Relaxed structures from a DFT study of these cases:
- B on Si's site with added H near the interface of Si3N4 on Si(001)
- B on Si's site near the interface of Si3N4 on Si(001)

They can include metastable forms and reference structures, such as a clean host or a free molecule. Learned potentials proposed many of the starting structures, and made any amorphous part.

A periodic cell (BH18N72Si162, net moment 1 μB), relaxed in HSE06:
253
Lattice="11.5491 0 0 0 11.5491 0 0.5542 0.4135 28.1478" pbc="T T T"
N 6.864 3.533 0.043
Si 6.577 8.942 0.028
N 11.413 5.019 0.108
N 6.564 10.628 0.128
H 0.069 5.998 0.257
N 4.041 3.968 0.462
N 4.158 0.221 0.563
Si 9.718 0.447 0.811
Si 9.745 8.466 0.941
Si 9.932 4.535 0.984
Si 2.486 3.483 1.142
Si 5.638 3.805 1.219
Si 2.549 11.529 1.229
Si 2.818 7.72 1.353
Si 5.64 11.403 1.409
Si 5.219 7.827 1.552
Si 9.96 2.351 2.235
Si 2.115 5.659 2.36
Si 9.771 6.374 2.377
Si 5.88 5.8 2.527
Si 9.637 10.183 2.483
Si 5.976 1.908 2.579
Si 2.16 9.642 2.58
Si 2.257 1.81 2.697
Si 5.707 9.669 2.935
Si 8.02 2.139 3.739
Si 0.168 6.026 3.727
Si 0.191 2.125 3.808
Si 7.872 6.029 3.788
Si 0.093 9.86 3.786
Si 3.951 5.755 3.897
Si 7.821 9.824 3.956
Si 4.127 1.909 4.059
Si 3.829 9.719 4.228
Si 0.149 4.075 5.147
Si 7.907 4.051 5.14
Si 0.144 0.198 5.22
Si 7.875 0.242 5.241
Si 0.143 7.899 5.168
Si 4.009 3.902 5.304
Si 3.924 7.681 5.327
Si 7.832 7.864 5.258
Si 3.979 0.103 5.505
Si 9.781 0.145 6.633
Si 2.037 3.994 6.591
Si 5.974 3.994 6.561
Si 9.79 4.011 6.568
Si 2 7.814 6.635
Si 5.901 7.807 6.612
Si 9.779 7.826 6.586
Si 1.991 0.169 6.714
Si 5.984 0.152 6.699
Si 2.008 2.114 8.021
Si 5.921 2.117 7.991
Si 9.76 2.094 7.984
Si 2.02 5.897 7.985
Si 5.908 5.884 7.958
Si 9.763 5.913 7.979
Si 2.039 9.731 8.003
Si 5.928 9.72 7.993
Si 9.763 9.733 7.991
Si 3.972 2.102 9.342
Si 3.97 5.916 9.319
Si 7.803 5.882 9.325
Si 3.985 9.727 9.345
Si 7.816 2.094 9.363
Si 11.662 2.098 9.398
Si 11.678 5.891 9.367
Si 7.825 9.691 9.374
Si 11.685 9.7 9.38
Si 3.971 4.028 10.717
Si 7.744 7.747 10.744
Si 3.966 7.8 10.746
Si 3.972 11.675 10.654
Si 7.741 11.674 10.659
Si 11.688 11.662 10.678
Si 7.827 4.014 10.758
Si 11.694 4.019 10.779
Si 11.684 7.775 10.78
Si 9.7 11.67 11.915
Si 9.685 7.681 12.041
Si 2.082 11.669 12.039
Si 2.093 4.036 12.141
Si 5.87 4.017 12.105
Si 9.768 4.03 12.115
Si 5.824 11.622 12.091
Si 2.079 7.78 12.179
Si 5.829 7.795 12.202
Si 9.465 9.699 13.137
Si 9.796 2.011 13.287
Si 2.156 2.049 13.383
Si 5.846 2.046 13.374
Si 1.946 9.771 13.445
Si 5.858 5.858 13.617
Si 9.78 5.889 13.608
Si 5.66 9.739 13.569
Si 2.151 5.885 13.659
Si 11.336 9.727 14.399
Si 7.848 1.985 14.55
Si 11.742 1.982 14.606
Si 7.728 9.704 14.694
Si 4.007 2.099 14.861
Si 7.813 5.809 14.954
Si 11.757 5.923 15.005
Si 4.04 5.851 15.205
Si 3.547 9.819 15.238
Si 11.425 11.557 15.814
Si 7.806 11.691 15.941
Si 7.91 3.703 16.098
Si 11.763 3.76 16.113
Si 11.679 8.132 16.069
Si 7.83 7.846 16.153
Si 3.868 0.358 16.412
Si 4.055 3.762 16.579
Si 4.057 7.871 16.595
Si 1.495 10.111 16.7
H 9.567 9.807 17.248
Si 9.668 0.626 17.285
Si 9.851 3.12 17.299
Si 9.749 8.314 17.351
Si 6.019 11.701 17.442
Si 6.091 8.496 17.563
Si 6.232 3.193 17.674
Si 1.91 3.361 17.721
B 2.364 0.596 17.884
N 3.379 7.479 18.196
N 6.169 10.134 18.213
H 0.654 7.597 18.29
N 1.915 10.826 18.252
N 6.342 1.545 18.495
N 1.784 1.751 18.526
N 9.876 4.006 18.869
N 1.407 4.578 18.896
N 6.023 7.41 18.922
H 6.902 10.148 18.93
N 6.73 4.314 18.954
Si 1.9 7.634 19.054
H 6.87 6.998 19.282
N 4.157 5.132 19.415
Si 4.502 6.839 19.413
Si 10.018 11.132 19.405
N 11.226 9.85 19.563
Si 8.304 4.07 19.672
Si 11.414 4.316 19.733
Si 9.892 8.709 19.666
Si 1.319 10.312 19.785
N 10.741 0.914 20.139
Si 0.843 1.439 20.052
Si 2.553 5.058 20.149
N 8.826 10.086 20.136
Si 6.482 1.717 20.242
H 10.104 1.695 20.246
Si 5.463 4.315 20.201
N 2.21 8.972 20.151
N 1.889 6.603 20.422
N 7.898 2.635 20.628
N 0.542 2.987 20.633
N 5.172 2.739 20.724
H 3.993 10.251 20.941
N 1.612 11.633 20.881
N 9.299 7.771 21.003
H 6.174 8.749 21.017
N 8.464 5.065 21.084
N 4.276 7.22 21.169
N 11.044 5.143 21.251
Si 2.699 7.865 21.338
N 6.062 0.613 21.537
Si 8.385 9.247 21.609
N 5.823 5.121 21.69
H 6.583 5.786 21.675
Si 9.654 6.177 21.692
N 6.664 9.284 21.73
N 3.047 4.542 21.755
N 4.038 10.497 21.929
Si 11.297 3.543 22.02
Si 8.361 3.613 21.996
Si 4.951 1.84 22.177
Si 4.321 5.769 22.192
N 3.231 1.68 22.346
Si 5.751 10.63 22.306
Si 2.706 11.584 22.253
N 9.847 2.818 22.381
H 11.545 8.838 22.491
Si 2.543 3.215 22.776
H 11.047 11.618 22.808
N 2.375 8.204 22.925
N 11.297 7.984 22.976
N 0.871 3.106 23.19
N 8.997 9.562 23.237
N 9.326 6.424 23.429
N 8.04 3.822 23.702
N 5.482 2.058 23.836
Si 1.14 7.488 23.814
Si 9.836 8.097 23.822
N 2.136 10.932 23.798
N 10.918 11.552 23.815
N 8.267 0.975 23.878
Si 9.162 2.439 23.9
N 4.247 6.017 23.902
N 1.411 5.858 24.049
N 6.105 10.851 24.015
H 4.437 7.948 24.208
Si 2.69 9.318 24.2
Si 9.259 11.102 24.191
N 3.131 3.596 24.325
Si 6.631 0.908 24.464
Si 8.423 5.331 24.486
H 0.641 5.367 24.497
N 4.307 8.87 24.617
Si 2.86 5.261 24.73
Si 0.491 2.807 24.813
Si 0.828 11.594 24.77
N 7.073 6.304 24.893
Si 5.512 5.676 25.011
N 10.339 2.554 25.057
Si 4.483 2.828 25.058
N 1.426 8.502 25.2
Si 5.567 9.787 25.267
N 1.323 1.538 25.523
N 10.133 8.425 25.533
N 5.243 4.176 25.782
N 11.984 4.152 25.869
N 8.831 10.85 25.863
N 9.134 4.887 26.024
N 11.927 10.747 26.132
N 6.599 1.02 26.205
Si 10.356 3.752 26.246
Si 11.705 9.069 26.205
N 3.945 1.757 26.305
N 7.005 8.846 26.277
Si 8.847 9.236 26.346
Si 6.797 7.083 26.446
N 2.831 5.377 26.475
N 4.764 10.589 26.507
N 5.212 6.549 26.559
Si 2.327 1.745 26.936
Si 5.049 0.644 26.991
H 4.029 10.06 26.954
Si 8.016 11.939 27.047
Si 4.455 5.093 27.065
Si 1.439 4.606 27.15
H 10.34 3.251 27.623
Si 8.59 5.076 27.688
N 7.805 6.582 27.699
Si 12.013 11.086 27.814
N 9.046 1.329 27.916
N 2.079 3.211 27.925
N 11.625 9.256 27.984
N 2.044 11.91 27.986
H 7.758 2.98 28.139
H 8.407 7.309 28.073
H 2.992 8.307 28.07
N 8.862 8.996 28.05

A periodic cell (BH18N72Si162, net moment 1 μB), relaxed in HSE06:
253
Lattice="11.5491 0 0 0 11.5491 0 0.5542 0.4135 28.1478" pbc="T T T"
N 6.867 3.523 0.039
Si 6.555 8.934 0.028
N 11.411 5 0.104
N 6.546 10.621 0.119
H 0.091 5.974 0.255
N 4.043 3.94 0.465
N 4.153 0.213 0.57
Si 9.706 0.443 0.804
Si 9.925 4.54 0.978
Si 9.714 8.462 0.962
Si 2.488 3.46 1.143
Si 5.642 3.796 1.215
Si 2.546 11.516 1.237
Si 2.818 7.72 1.355
Si 5.639 11.401 1.409
Si 5.213 7.826 1.558
Si 9.96 2.356 2.222
Si 2.127 5.655 2.354
Si 9.771 6.379 2.372
Si 5.886 5.801 2.517
Si 9.63 10.194 2.486
Si 5.985 1.909 2.578
Si 2.167 9.639 2.591
Si 2.267 1.804 2.707
Si 5.715 9.673 2.935
Si 8.029 2.156 3.731
Si 0.181 6.049 3.707
Si 0.196 2.144 3.794
Si 7.875 6.046 3.778
Si 0.097 9.878 3.777
Si 3.966 5.768 3.896
Si 7.824 9.844 3.96
Si 4.143 1.928 4.064
Si 3.842 9.735 4.233
Si 0.174 4.106 5.121
Si 7.924 4.075 5.126
Si 0.159 0.221 5.203
Si 7.889 0.267 5.235
Si 0.162 7.919 5.152
Si 7.849 7.882 5.25
Si 4.043 3.926 5.313
Si 3.947 7.696 5.327
Si 4.002 0.123 5.507
Si 9.819 4.059 6.532
Si 9.803 0.179 6.614
Si 2.056 4.031 6.573
Si 6.016 4.031 6.574
Si 2.017 7.843 6.622
Si 5.927 7.835 6.611
Si 9.802 7.855 6.567
Si 2.006 0.202 6.699
Si 6.01 0.185 6.699
Si 9.802 2.151 7.932
Si 5.973 2.148 7.995
Si 2.03 2.154 7.997
Si 2.045 5.931 7.974
Si 5.961 5.931 7.977
Si 9.798 5.949 7.96
Si 2.06 9.765 7.984
Si 5.967 9.752 7.988
Si 9.798 9.766 7.965
Si 4 2.156 9.306
Si 7.902 2.154 9.338
Si 7.872 5.95 9.347
Si 4 5.958 9.302
Si 4.011 9.773 9.317
Si 11.678 2.154 9.362
Si 11.702 5.935 9.355
Si 7.877 9.737 9.359
Si 11.709 9.744 9.364
Si 4.008 0.185 10.604
Si 7.881 0.184 10.618
Si 11.71 0.176 10.634
Si 3.988 4.071 10.696
Si 4.004 7.848 10.716
Si 7.864 4.063 10.751
Si 11.706 4.063 10.76
Si 7.857 7.827 10.776
Si 11.718 7.821 10.767
Si 5.938 0.224 11.934
Si 2.096 0.205 11.966
Si 9.793 11.674 11.976
Si 2.102 4.083 12.113
Si 5.889 4.074 12.08
Si 9.792 4.078 12.118
Si 2.111 7.835 12.142
Si 5.893 7.843 12.137
Si 9.793 7.788 12.137
Si 5.847 2.105 13.35
Si 9.794 2.054 13.281
Si 2.072 9.864 13.347
Si 5.938 9.894 13.315
Si 2.14 2.102 13.361
Si 9.785 9.774 13.377
Si 2.137 5.933 13.62
Si 5.867 5.915 13.584
Si 9.808 5.923 13.628
Si 7.838 2.018 14.535
Si 11.728 2.019 14.602
Si 4.011 10.078 14.634
Si 7.844 9.75 14.689
Si 11.712 9.79 14.731
Si 3.986 2.144 14.842
Si 7.804 5.849 14.935
Si 11.777 5.927 15.029
Si 4.013 5.926 15.142
Si 7.796 11.727 15.934
Si 4.114 8.24 15.979
Si 11.617 11.736 16.03
Si 7.868 3.739 16.082
Si 11.739 3.766 16.118
Si 7.766 7.877 16.152
Si 3.817 0.288 16.277
Si 11.85 8.012 16.27
Si 4.001 3.784 16.578
H 9.601 9.811 17.135
Si 9.657 0.675 17.279
Si 9.801 3.14 17.279
Si 9.74 8.32 17.305
Si 2.373 8.795 17.401
Si 5.949 11.713 17.394
Si 5.902 8.545 17.469
Si 6.176 3.209 17.65
Si 1.846 3.195 17.723
B 2.196 11.784 17.709
N 6.056 10.145 18.181
N 2.087 10.4 18.25
N 1.675 1.478 18.438
N 6.268 1.554 18.46
N 2.799 7.502 18.525
N 5.666 7.393 18.746
H 6.386 6.681 18.799
H 11.61 7.185 18.834
N 9.82 3.981 18.864
N 6.665 4.333 18.941
N 1.375 4.442 18.924
H 6.796 10.12 18.889
N 4.037 5.118 19.416
Si 4.185 6.855 19.401
N 11.138 9.87 19.417
Si 9.927 11.129 19.376
Si 1.374 7.357 19.489
Si 9.831 8.696 19.614
Si 8.242 4.058 19.664
Si 11.355 4.211 19.74
Si 1.236 10.173 19.79
Si 0.793 1.318 20.028
N 8.764 10.054 20.118
N 10.678 0.842 20.189
Si 6.421 1.698 20.214
Si 5.385 4.315 20.182
Si 2.491 4.893 20.23
H 10.067 1.626 20.384
N 1.644 8.743 20.514
N 7.838 2.616 20.605
N 0.511 2.877 20.631
N 5.12 2.721 20.709
N 1.749 6.336 20.756
N 1.586 11.524 20.84
H 4.003 10.244 20.889
N 9.314 7.746 20.987
H 6.148 8.687 21.023
N 8.415 5.036 21.08
N 4.15 7.179 21.176
N 10.974 5.032 21.251
N 6.001 0.572 21.502
Si 2.568 7.721 21.505
H 6.528 5.808 21.599
Si 8.365 9.206 21.598
N 5.788 5.122 21.654
Si 9.622 6.132 21.679
N 6.639 9.231 21.728
N 3.094 4.386 21.791
N 4.003 10.407 21.895
Si 11.263 3.451 22.02
Si 8.323 3.576 21.983
Si 4.899 1.798 22.157
Si 4.286 5.71 22.197
Si 2.666 11.479 22.24
Si 5.716 10.581 22.289
N 3.186 1.58 22.353
N 9.797 2.746 22.366
H 11.595 8.742 22.484
Si 2.517 3.112 22.816
H 11.03 11.556 22.809
N 11.31 7.946 23.039
N 2.403 8.081 23.093
N 0.836 3.036 23.2
N 8.979 9.528 23.227
N 9.297 6.402 23.413
N 8.017 3.793 23.692
N 5.45 2.023 23.817
Si 9.823 8.07 23.823
N 2.103 10.843 23.807
N 10.895 11.516 23.817
N 8.233 0.933 23.866
Si 9.124 2.398 23.893
N 4.225 5.942 23.906
Si 1.11 7.422 23.927
N 6.066 10.814 24.001
N 1.373 5.783 24.092
H 4.429 7.92 24.24
Si 9.234 11.067 24.183
Si 2.667 9.249 24.299
Si 6.597 0.872 24.447
N 3.089 3.52 24.361
H 0.615 5.267 24.525
Si 8.402 5.309 24.472
Si 2.839 5.193 24.741
N 4.298 8.824 24.681
Si 12.005 2.745 24.827
Si 0.804 11.54 24.775
N 7.05 6.277 24.885
Si 5.496 5.629 25.011
N 10.299 2.514 25.055
Si 4.468 2.781 25.064
N 1.404 8.438 25.309
Si 5.561 9.762 25.28
N 1.302 1.483 25.531
N 10.101 8.393 25.546
N 5.232 4.13 25.783
N 11.959 4.081 25.896
N 8.808 10.823 25.856
N 9.12 4.871 26.008
N 11.895 10.713 26.147
N 6.58 0.994 26.189
Si 10.319 3.715 26.243
N 3.93 1.716 26.31
N 6.985 8.824 26.279
Si 11.663 9.038 26.25
Si 6.775 7.057 26.438
Si 8.821 9.212 26.351
N 2.819 5.327 26.483
N 4.758 10.564 26.522
N 5.197 6.506 26.557
Si 2.314 1.708 26.94
Si 5.042 0.618 26.999
H 4.037 10.026 26.979
Si 8.001 11.921 27.034
Si 4.445 5.052 27.065
Si 1.426 4.562 27.158
H 10.265 3.232 27.625
Si 8.587 5.07 27.676
N 7.792 6.57 27.688
Si 11.995 11.07 27.825
N 9.031 1.308 27.907
N 2.073 3.174 27.937
N 11.597 9.246 28.018
N 2.033 11.88 27.999
H 7.758 2.969 28.134
H 8.384 7.302 28.067
H 2.991 8.317 28.074
N 8.839 8.986 28.059

A periodic cell (BH18N72Si162, charge -1), relaxed in HSE06:
253
Lattice="11.5491 0 0 0 11.5491 0 0.5542 0.4135 28.1478" pbc="T T T"
N 6.874 3.524 0.033
Si 6.561 8.934 0.017
N 11.417 5.001 0.101
N 6.552 10.621 0.112
H 0.098 5.974 0.251
N 4.048 3.939 0.458
N 4.159 0.214 0.564
Si 9.711 0.443 0.796
Si 9.93 4.542 0.973
Si 9.72 8.464 0.952
Si 2.494 3.459 1.137
Si 5.648 3.796 1.209
Si 2.552 11.516 1.23
Si 2.828 7.72 1.35
Si 5.646 11.401 1.401
Si 5.223 7.827 1.551
Si 9.966 2.356 2.216
Si 2.135 5.654 2.35
Si 9.779 6.38 2.366
Si 5.893 5.8 2.512
Si 9.639 10.193 2.48
Si 5.992 1.908 2.572
Si 2.176 9.639 2.586
Si 2.274 1.804 2.701
Si 5.723 9.673 2.929
Si 8.036 2.154 3.727
Si 0.19 6.048 3.703
Si 0.204 2.143 3.789
Si 7.884 6.044 3.773
Si 0.106 9.876 3.773
Si 3.975 5.766 3.893
Si 7.833 9.842 3.955
Si 4.15 1.926 4.059
Si 3.852 9.733 4.229
Si 0.184 4.103 5.117
Si 7.934 4.073 5.123
Si 0.172 7.917 5.149
Si 0.168 0.219 5.2
Si 7.899 0.264 5.232
Si 7.859 7.88 5.247
Si 4.053 3.924 5.31
Si 3.957 7.694 5.325
Si 4.011 0.12 5.503
Si 9.83 4.056 6.53
Si 9.813 0.176 6.611
Si 2.066 4.028 6.572
Si 6.027 4.028 6.573
Si 2.027 7.84 6.622
Si 5.938 7.831 6.611
Si 9.813 7.852 6.565
Si 2.016 0.198 6.697
Si 6.019 0.182 6.696
Si 9.814 2.148 7.93
Si 5.983 2.144 7.994
Si 2.041 2.15 7.996
Si 2.056 5.928 7.975
Si 5.976 5.927 7.98
Si 9.811 5.945 7.958
Si 5.977 9.75 7.987
Si 2.071 9.762 7.984
Si 9.809 9.763 7.963
Si 7.913 2.149 9.336
Si 4.011 2.151 9.307
Si 7.89 5.944 9.35
Si 4.013 5.953 9.303
Si 4.022 9.77 9.318
Si 11.689 2.148 9.363
Si 11.713 5.93 9.358
Si 7.889 9.733 9.357
Si 11.72 9.741 9.364
Si 4.017 0.181 10.607
Si 7.895 0.179 10.617
Si 11.721 0.171 10.639
Si 4.001 4.065 10.698
Si 4.017 7.844 10.716
Si 7.884 4.054 10.753
Si 11.718 4.056 10.762
Si 7.874 7.824 10.777
Si 11.73 7.818 10.769
Si 5.952 0.218 11.933
Si 2.107 0.2 11.973
Si 9.802 11.667 11.98
Si 2.114 4.072 12.117
Si 5.907 4.07 12.077
Si 9.81 4.056 12.128
Si 2.124 7.835 12.143
Si 5.909 7.838 12.135
Si 9.806 7.794 12.145
Si 9.831 2.035 13.305
Si 5.868 2.103 13.345
Si 5.952 9.888 13.315
Si 2.147 2.096 13.374
Si 9.812 9.776 13.393
Si 2.08 9.858 13.357
Si 2.144 5.929 13.615
Si 5.875 5.91 13.583
Si 9.815 5.915 13.619
Si 7.857 2.005 14.534
Si 11.751 1.964 14.645
Si 4.028 10.089 14.632
Si 7.858 9.755 14.689
Si 4.01 2.121 14.833
Si 11.727 9.83 14.759
Si 7.814 5.843 14.934
Si 11.777 5.921 15.016
Si 4.019 5.921 15.141
Si 4.107 8.242 15.971
Si 7.829 11.726 15.953
Si 7.879 3.728 16.08
Si 11.744 3.765 16.102
Si 7.774 7.876 16.148
Si 11.862 8.001 16.249
Si 11.834 11.722 16.169
Si 3.799 0.282 16.29
Si 3.992 3.763 16.57
H 9.618 9.806 17.125
Si 9.73 0.653 17.254
Si 9.815 3.126 17.273
Si 9.755 8.314 17.294
Si 2.368 8.792 17.402
Si 5.948 11.708 17.378
Si 5.901 8.542 17.457
B 1.947 11.758 17.509
Si 6.174 3.203 17.638
Si 1.821 3.183 17.732
N 6.071 10.139 18.169
N 2.097 10.357 18.231
N 1.628 1.522 18.436
N 6.269 1.551 18.455
N 2.796 7.489 18.523
N 5.665 7.387 18.736
H 6.38 6.668 18.778
H 11.604 7.189 18.846
N 9.821 3.979 18.86
N 6.664 4.329 18.933
N 1.367 4.459 18.92
H 6.834 10.115 18.853
N 4.036 5.115 19.417
Si 4.183 6.852 19.39
N 11.145 9.876 19.428
Si 9.941 11.142 19.373
Si 1.373 7.358 19.489
Si 9.843 8.706 19.604
Si 8.244 4.056 19.653
Si 11.355 4.216 19.735
Si 1.265 10.172 19.753
Si 0.798 1.332 20.002
N 8.766 10.059 20.108
N 10.681 0.841 20.219
Si 6.421 1.699 20.202
Si 5.386 4.313 20.173
Si 2.485 4.894 20.223
H 10.07 1.629 20.39
N 1.644 8.744 20.516
N 7.835 2.62 20.604
N 0.509 2.888 20.634
N 5.12 2.721 20.704
N 1.752 6.338 20.761
N 1.596 11.527 20.816
H 4.002 10.235 20.881
N 9.319 7.753 20.983
H 6.155 8.696 21.007
N 8.412 5.041 21.071
N 10.97 5.041 21.249
N 4.155 7.178 21.171
N 6.004 0.574 21.499
Si 2.573 7.724 21.495
H 6.523 5.809 21.587
Si 8.369 9.213 21.581
N 5.79 5.117 21.651
Si 9.619 6.136 21.666
N 6.642 9.233 21.722
N 3.093 4.386 21.789
N 4.005 10.407 21.886
Si 11.262 3.459 22.014
Si 8.319 3.583 21.975
Si 4.898 1.799 22.147
Si 4.286 5.709 22.185
Si 2.66 11.48 22.211
Si 5.717 10.583 22.276
N 3.187 1.58 22.353
N 9.795 2.76 22.367
H 11.6 8.716 22.435
Si 2.515 3.112 22.807
H 11.03 11.569 22.797
N 11.316 7.952 23.035
N 2.412 8.079 23.089
N 0.834 3.042 23.199
N 8.979 9.534 23.22
N 9.296 6.409 23.405
N 8.012 3.8 23.69
N 5.451 2.025 23.812
Si 9.825 8.077 23.807
N 2.104 10.846 23.794
N 10.897 11.525 23.806
N 8.234 0.938 23.862
Si 9.122 2.407 23.888
N 4.227 5.942 23.899
Si 1.116 7.427 23.918
N 6.068 10.817 23.992
N 1.375 5.788 24.092
H 4.43 7.924 24.231
Si 9.237 11.071 24.17
Si 2.67 9.255 24.284
Si 6.598 0.874 24.436
N 3.088 3.52 24.356
H 0.613 5.271 24.515
Si 8.403 5.315 24.462
Si 2.841 5.193 24.732
N 4.3 8.827 24.677
Si 12.003 2.746 24.822
Si 0.808 11.541 24.76
N 7.051 6.28 24.881
Si 5.497 5.63 25.002
N 10.296 2.517 25.054
Si 4.469 2.783 25.054
N 1.409 8.441 25.302
Si 5.563 9.766 25.269
N 1.302 1.484 25.526
N 10.105 8.395 25.535
N 5.235 4.13 25.777
N 8.812 10.825 25.848
N 11.96 4.08 25.895
N 9.124 4.88 26.002
N 11.897 10.717 26.135
N 6.583 0.995 26.182
Si 10.319 3.72 26.237
Si 11.667 9.041 26.236
N 3.933 1.718 26.304
N 6.989 8.825 26.273
Si 8.826 9.214 26.34
Si 6.776 7.059 26.431
N 2.823 5.326 26.478
N 4.765 10.564 26.517
N 5.199 6.506 26.553
Si 2.316 1.708 26.931
Si 5.046 0.62 26.991
H 4.037 10.029 26.967
Si 8.005 11.922 27.025
Si 4.449 5.051 27.057
Si 1.43 4.561 27.152
H 10.259 3.239 27.62
Si 8.591 5.074 27.669
N 7.793 6.572 27.684
Si 11.999 11.071 27.813
N 9.033 1.307 27.903
N 2.077 3.173 27.932
N 8.845 8.987 28.049
N 11.601 9.248 28.007
N 2.038 11.879 27.992
H 7.765 2.971 28.127
H 8.388 7.304 28.058
H 3 8.317 28.069
